elementary step *Ir(CH$_2$CHCH$_2$)(CO)$_3$ + *H → *Ir(CO)$_3$ + *CH$_3$CHCH$_2$ on the Si-terminated (011) surface of IrSi (b < a < c setting); harmonic transition-state theory on RPBE//rev-vdW-DF2 (remark: a much lower path may exist; DFT didn't follow the whole path); log10 of the site-normalized forward rate constant in s⁻¹ at unit coverages, 200 °C -3.9; log10 of the site-normalized forward rate constant in s⁻¹ at unit coverages, 300 °C -0.9; log10 of the site-normalized forward rate constant in s⁻¹ at unit coverages, 400 °C 1.2; log10(k$_{rev}$/s⁻¹) at 300 °C, per site at unit coverages -9.1
CH$_3$NCH$_2$CHN(CH$_3$)CH$_3$* → CH$_3$NCH$_2$CHN(CH$_2$)CH$_3$* + H* on Ni/Si-terminated NiSi(111); harmonic transition-state theory on r²SCAN+rVV10//rev-vdW-DF2 (remark: the same calculation in rev-vdW-DF2 missed its lab check on barriers); decadic logarithm of the forward rate coefficient in s⁻¹ at 200 °C 2.6; decadic logarithm of the forward rate coefficient in s⁻¹ at 300 °C 4.6; decadic logarithm of the forward rate coefficient in s⁻¹ at 400 °C 6.0; log10(k$_{rev}$/s⁻¹) at 300 °C, per site at unit coverages 0.7
the reaction Si2H6* → 2 SiH3* on Si-terminated NiSi2(111); harmonic transition-state theory on RPBE//rev-vdW-DF2 (remark: a lower path, on which other bonds change too, may exist; the reactant is unbound in this method, so this means little); decadic logarithm of the forward rate coefficient in s⁻¹ at 200 °C 0.8; decadic logarithm of the forward rate coefficient in s⁻¹ at 300 °C 2.7; decadic logarithm of the forward rate coefficient in s⁻¹ at 400 °C 4.1
Ta(C$_2$H$_5$)Cl$_4$(ads) → Ta(C$_2$H$_4$)Cl$_4$(ads) + H(ads) on Al-terminated Al$_3$Ta(110); harmonic transition-state theory on RPBE//rev-vdW-DF2 (remark: the barrier may be too low, as DFT didn't follow the whole path); decadic logarithm of the forward rate coefficient in s⁻¹ at 200 °C 4.8; decadic logarithm of the forward rate coefficient in s⁻¹ at 300 °C 6.2; decadic logarithm of the forward rate coefficient in s⁻¹ at 400 °C 7.1; log10(k$_{rev}$/s⁻¹) at 300 °C, per site at unit coverages 10.6
C$_2$H$_5$* → C$_2$H$_4$* + H* on N/Ti-terminated TiN(100); harmonic transition-state theory on rev-vdW-DF2 (remark: this method missed its lab check on barriers); decadic logarithm of the forward rate coefficient in s⁻¹ at 200 °C 1.5; decadic logarithm of the forward rate coefficient in s⁻¹ at 300 °C 3.5; decadic logarithm of the forward rate coefficient in s⁻¹ at 400 °C 5.0; log10(k$_{rev}$/s⁻¹) at 300 °C, per site at unit coverages 9.7
SiBr$_3$I* → SiBr$_2$I* + Br* on the Si-terminated tetragonal MoSi$_2$(112) surface; harmonic transition-state theory on rev-vdW-DF2 (remark: this method missed its lab check on barriers; an adsorbate has partly split); decadic logarithm of the forward rate coefficient in s⁻¹ at 200 °C 10.9; decadic logarithm of the forward rate coefficient in s⁻¹ at 300 °C 11.1; decadic logarithm of the forward rate coefficient in s⁻¹ at 400 °C 11.3
bond scission of adsorbed Ru(CO)$_5$ that gives Ru(CO)$_4$* and CO* on the Al-terminated (100) surface of RuAl; harmonic transition-state theory on RPBE//rev-vdW-DF2; decadic logarithm of the forward rate coefficient in s⁻¹ at 200 °C 13.0; decadic logarithm of the forward rate coefficient in s⁻¹ at 300 °C 13.1; decadic logarithm of the forward rate coefficient in s⁻¹ at 400 °C 13.1; log10(k$_{rev}$/s⁻¹) at 300 °C, per site at unit coverages 1.5; base-10 logarithm of the reactive sticking coefficient at 300 °C -3.2
elementary step HCOOH* + * → HCO* + OH* on Rh(111); harmonic transition-state theory on rev-vdW-DF2 (remark: this method missed its lab check on barriers); decadic logarithm of the forward rate coefficient in s⁻¹ at 200 °C 6.9; decadic logarithm of the forward rate coefficient in s⁻¹ at 300 °C 7.8; decadic logarithm of the forward rate coefficient in s⁻¹ at 400 °C 8.4; log10(k$_{rev}$/s⁻¹) at 300 °C, per site at unit coverages 7.5; base-10 logarithm of the reactive sticking coefficient at 300 °C -2.4
reaction SiN* → N* + Si* on Ru/Si-terminated CsCl-type RuSi(110); harmonic transition-state theory on r²SCAN+rVV10//rev-vdW-DF2 (remark: the same calculation in rev-vdW-DF2 missed its lab check on barriers; the saddle has no imaginary mode on a rigid slab); decadic logarithm of the forward rate coefficient in s⁻¹ at 200 °C -0.8; decadic logarithm of the forward rate coefficient in s⁻¹ at 300 °C 1.6; decadic logarithm of the forward rate coefficient in s⁻¹ at 400 °C 3.2; log10(k$_{rev}$/s⁻¹) at 300 °C, per site at unit coverages 7.7
the reaction Al(acac)Cl* → Al(acac)* + Cl* on Al-terminated θ-CuAl2(001), acac: acetylacetonate; harmonic transition-state theory on rev-vdW-DF2 (remark: this method missed its lab check on barriers; the surface itself rearranges); decadic logarithm of the forward rate coefficient in s⁻¹ at 200 °C 3.7; decadic logarithm of the forward rate coefficient in s⁻¹ at 300 °C 5.3; decadic logarithm of the forward rate coefficient in s⁻¹ at 400 °C 6.5; log10(k$_{rev}$/s⁻¹) at 300 °C, per site at unit coverages 11.2
the reaction cyclo[CH(SiH3)CHCHCHCH]* → cyclo[CH(SiH2)CHCHCHCH]* + H* on Co/Si-terminated CoSi(100); harmonic transition-state theory on optB88-vdW//rev-vdW-DF2 (remark: the same calculation in rev-vdW-DF2 missed its lab check on barriers; the barrier may be too low, as DFT didn't follow the whole path; it probably has a faster way to split); decadic logarithm of the forward rate coefficient in s⁻¹ at 200 °C 11.9; decadic logarithm of the forward rate coefficient in s⁻¹ at 300 °C 12.1; decadic logarithm of the forward rate coefficient in s⁻¹ at 400 °C 12.4; log10(k$_{rev}$/s⁻¹) at 300 °C, per site at unit coverages 9.0; base-10 logarithm of the reactive sticking coefficient at 300 °C 0.0
CH$_3$C(CH)CHC(CH$_2$)CH$_3$* → CH$_3$C(C)CHC(CH$_2$)CH$_3$* + H* on Ru(0001); harmonic transition-state theory on rev-vdW-DF2 (remark: this method missed its lab check on barriers); decadic logarithm of the forward rate coefficient in s⁻¹ at 200 °C 12.1; decadic logarithm of the forward rate coefficient in s⁻¹ at 300 °C 12.3; decadic logarithm of the forward rate coefficient in s⁻¹ at 400 °C 12.5; log10(k$_{rev}$/s⁻¹) at 300 °C, per site at unit coverages 7.8
CHC* → C2* + H* on Al/Rh-terminated RhAl(110); harmonic transition-state theory on RPBE//rev-vdW-DF2; decadic logarithm of the forward rate coefficient in s⁻¹ at 200 °C 0.8; decadic logarithm of the forward rate coefficient in s⁻¹ at 300 °C 3.0; decadic logarithm of the forward rate coefficient in s⁻¹ at 400 °C 4.6; log10(k$_{rev}$/s⁻¹) at 300 °C, per site at unit coverages 4.4
N$_2$O* → NO* + N* on Cu(111); harmonic transition-state theory on RPBE//rev-vdW-DF2; decadic logarithm of the forward rate coefficient in s⁻¹ at 200 °C -9.3; decadic logarithm of the forward rate coefficient in s⁻¹ at 300 °C -5.8; decadic logarithm of the forward rate coefficient in s⁻¹ at 400 °C -3.4; log10(k$_{rev}$/s⁻¹) at 300 °C, per site at unit coverages 9.3; base-10 logarithm of the reactive sticking coefficient at 300 °C -20.9
the reaction SiHOH* → SiOH* + H* on Mo(321); harmonic transition-state theory on optB88-vdW//rev-vdW-DF2 (remark: the same calculation in rev-vdW-DF2 missed its lab check on barriers); decadic logarithm of the forward rate coefficient in s⁻¹ at 200 °C 13.0; decadic logarithm of the forward rate coefficient in s⁻¹ at 300 °C 13.0; decadic logarithm of the forward rate coefficient in s⁻¹ at 400 °C 13.1; log10(k$_{rev}$/s⁻¹) at 300 °C, per site at unit coverages 9.1
Si$_3$H$_8$* dissociation to SiH$_3$SiH$_2$* and SiH$_3$* on Si-precovered, Si-terminated CoSi$_2$(111) (16.1 added atoms/nm²), surface cell area 1.12 nm²; harmonic transition-state theory on RPBE//rev-vdW-DF2 (remark: the reactant is unbound in this method, so this means little); decadic logarithm of the forward rate coefficient in s⁻¹ at 200 °C 0.2; decadic logarithm of the forward rate coefficient in s⁻¹ at 300 °C 2.3; decadic logarithm of the forward rate coefficient in s⁻¹ at 400 °C 3.7
SiFN(CH$_3$)$_2$* -> SiN(CH$_3$)$_2$* + F* on PtSi(011) with Si termination, in the b < a < c setting; harmonic transition-state theory on r²SCAN+rVV10//rev-vdW-DF2 (remark: the same calculation in rev-vdW-DF2 missed its lab check on barriers); decadic logarithm of the forward rate coefficient in s⁻¹ at 200 °C 2.6; decadic logarithm of the forward rate coefficient in s⁻¹ at 300 °C 4.5; decadic logarithm of the forward rate coefficient in s⁻¹ at 400 °C 5.8; log10(k$_{rev}$/s⁻¹) at 300 °C, per site at unit coverages 1.8
reaction MoCp(NH)* → MoCpN* + H* on Mo/N-terminated β-Mo2N(001); harmonic transition-state theory on optB88-vdW//rev-vdW-DF2 (remark: the same calculation in rev-vdW-DF2 missed its lab check on barriers); decadic logarithm of the forward rate coefficient in s⁻¹ at 200 °C 1.5; decadic logarithm of the forward rate coefficient in s⁻¹ at 300 °C 3.6; decadic logarithm of the forward rate coefficient in s⁻¹ at 400 °C 5.1; log10(k$_{rev}$/s⁻¹) at 300 °C, per site at unit coverages 6.0
the reaction Ti(CH3)Cl3* + Si* → Ti(CH3)Cl2* + SiCl* on Si-terminated C54-TiSi2(111); harmonic transition-state theory on RPBE//rev-vdW-DF2 (remark: the surface itself rearranges; the barrier may be too low, as DFT didn't follow the whole path); log10 of the site-normalized forward rate constant in s⁻¹ at unit coverages, 200 °C 5.2; log10 of the site-normalized forward rate constant in s⁻¹ at unit coverages, 300 °C 6.4; log10 of the site-normalized forward rate constant in s⁻¹ at unit coverages, 400 °C 7.3
SiClOH* → SiOH* + Cl* on the Si-terminated tetragonal WSi$_2$(112) surface; harmonic transition-state theory on optB88-vdW//rev-vdW-DF2 (remark: the same calculation in rev-vdW-DF2 missed its lab check on barriers); decadic logarithm of the forward rate coefficient in s⁻¹ at 200 °C 8.9; decadic logarithm of the forward rate coefficient in s⁻¹ at 300 °C 9.6; decadic logarithm of the forward rate coefficient in s⁻¹ at 400 °C 10.1
CH$_3$CHCH$_3$(ads) → CH$_3$CHCH$_2$(ads) + H(ads) on Al-terminated Al$_3$Ti(110); harmonic transition-state theory on r²SCAN+rVV10//rev-vdW-DF2 (remark: the same calculation in rev-vdW-DF2 missed its lab check on barriers); decadic logarithm of the forward rate coefficient in s⁻¹ at 200 °C 0.6; decadic logarithm of the forward rate coefficient in s⁻¹ at 300 °C 2.8; decadic logarithm of the forward rate coefficient in s⁻¹ at 400 °C 4.3; log10(k$_{rev}$/s⁻¹) at 300 °C, per site at unit coverages 7.1
Ta(CH$_3$O)$_3$(NH)* → Ta(CH$_3$O)$_3$N* + H* on the N-terminated ε-TaN(10$\bar{1}$1) surface; harmonic transition-state theory on optB88-vdW//rev-vdW-DF2 (remark: the same calculation in rev-vdW-DF2 missed its lab check on barriers); decadic logarithm of the forward rate coefficient in s⁻¹ at 200 °C 6.7; decadic logarithm of the forward rate coefficient in s⁻¹ at 300 °C 7.9; decadic logarithm of the forward rate coefficient in s⁻¹ at 400 °C 8.7; log10(k$_{rev}$/s⁻¹) at 300 °C, per site at unit coverages -2.0
scission of HCO* into CH* and O* on the (100) face of the δ phase of Ni$_2$Si terminated by Ni (axes b < a < c); harmonic transition-state theory on optB88-vdW//rev-vdW-DF2 (remark: the same calculation in rev-vdW-DF2 missed its lab check on barriers); decadic logarithm of the forward rate coefficient in s⁻¹ at 200 °C 1.7; decadic logarithm of the forward rate coefficient in s⁻¹ at 300 °C 3.7; decadic logarithm of the forward rate coefficient in s⁻¹ at 400 °C 5.0; log10(k$_{rev}$/s⁻¹) at 300 °C, per site at unit coverages 2.4
reaction SiF* + H* → HF* + Si* on Ir(211); harmonic transition-state theory on r²SCAN+rVV10//rev-vdW-DF2 (remark: the same calculation in rev-vdW-DF2 missed its lab check on barriers); log10 of the site-normalized forward rate constant in s⁻¹ at unit coverages, 200 °C -13.3; log10 of the site-normalized forward rate constant in s⁻¹ at unit coverages, 300 °C -8.5; log10 of the site-normalized forward rate constant in s⁻¹ at unit coverages, 400 °C -5.2; log10(k$_{rev}$/s⁻¹) at 300 °C, per site at unit coverages 10.8
elementary step CHCHCHC* + O* → CCHCHC* + OH* on Ni(111); harmonic transition-state theory on optB88-vdW//rev-vdW-DF2 (remark: the same calculation in rev-vdW-DF2 missed its lab check on barriers); log10 of the site-normalized forward rate constant in s⁻¹ at unit coverages, 200 °C 0.0; log10 of the site-normalized forward rate constant in s⁻¹ at unit coverages, 300 °C 2.4; log10 of the site-normalized forward rate constant in s⁻¹ at unit coverages, 400 °C 4.1; log10(k$_{rev}$/s⁻¹) at 300 °C, per site at unit coverages 3.3
Ni(PF$_3$)* dissociation to Ni* + PF$_3$* over Al/Ni-terminated NiAl(110); harmonic transition-state theory on optB88-vdW//rev-vdW-DF2 (remark: the same calculation in rev-vdW-DF2 missed its lab check on barriers; an earlier saddle may be higher; the saddle is mainly another motion than the bond's breaking); decadic logarithm of the forward rate coefficient in s⁻¹ at 200 °C 3.3; decadic logarithm of the forward rate coefficient in s⁻¹ at 300 °C 4.9; decadic logarithm of the forward rate coefficient in s⁻¹ at 400 °C 5.9; log10(k$_{rev}$/s⁻¹) at 300 °C, per site at unit coverages 8.5
the reaction MoO2Cl2* + Si* → MoO2Cl* + SiCl* on Si-terminated Mo5Si3(110); harmonic transition-state theory on optB88-vdW//rev-vdW-DF2 (remark: the same calculation in rev-vdW-DF2 missed its lab check on barriers; a lower minimum lies just before the saddle); log10 of the site-normalized forward rate constant in s⁻¹ at unit coverages, 200 °C 9.9; log10 of the site-normalized forward rate constant in s⁻¹ at unit coverages, 300 °C 10.6; log10 of the site-normalized forward rate constant in s⁻¹ at unit coverages, 400 °C 11.1
the reaction TiBr2* + H* → TiBr* + HBr* on Al-terminated γ-TiAl(110); harmonic transition-state theory on rev-vdW-DF2 (remark: this method missed its lab check on barriers); log10 of the site-normalized forward rate constant in s⁻¹ at unit coverages, 200 °C -12.4; log10 of the site-normalized forward rate constant in s⁻¹ at unit coverages, 300 °C -7.9; log10 of the site-normalized forward rate constant in s⁻¹ at unit coverages, 400 °C -4.7; log10(k$_{rev}$/s⁻¹) at 300 °C, per site at unit coverages 12.1
reaction Al(iPr-amd)(CH3)* → Al(iPr-amd)* + CH3* on Al/Co-terminated CoAl(110), iPr-amd: N,N'-diisopropylacetamidinate; harmonic transition-state theory on r²SCAN+rVV10//rev-vdW-DF2 (remark: the same calculation in rev-vdW-DF2 missed its lab check on barriers; no saddle, as the path falls straight to the products; the slab's lower magnetic state isn't used); decadic logarithm of the forward rate coefficient in s⁻¹ at 200 °C 12.5; decadic logarithm of the forward rate coefficient in s⁻¹ at 300 °C 12.6; decadic logarithm of the forward rate coefficient in s⁻¹ at 400 °C 12.6; log10(k$_{rev}$/s⁻¹) at 300 °C, per site at unit coverages 5.3
AlH$_3$Cl* → AlH$_3$* + Cl* on Al/Sc-terminated Al$_3$Sc(111); harmonic transition-state theory on optB88-vdW//rev-vdW-DF2 (remark: the same calculation in rev-vdW-DF2 missed its lab check on barriers); decadic logarithm of the forward rate coefficient in s⁻¹ at 200 °C 9.2; decadic logarithm of the forward rate coefficient in s⁻¹ at 300 °C 9.7; decadic logarithm of the forward rate coefficient in s⁻¹ at 400 °C 10.1; log10(k$_{rev}$/s⁻¹) at 300 °C, per site at unit coverages 6.7
the reaction SiCl3OC(CH3)(CHC(CH3)(O))* → acac* + SiCl3* on Si-terminated MnP-type RhSi(011) (axes b < a < c), acac: acetylacetonate; harmonic transition-state theory on optB88-vdW//rev-vdW-DF2 (remark: the same calculation in rev-vdW-DF2 missed its lab check on barriers; a lower, chelated state may have been missed); decadic logarithm of the forward rate coefficient in s⁻¹ at 200 °C -4.2; decadic logarithm of the forward rate coefficient in s⁻¹ at 300 °C -1.1; decadic logarithm of the forward rate coefficient in s⁻¹ at 400 °C 1.0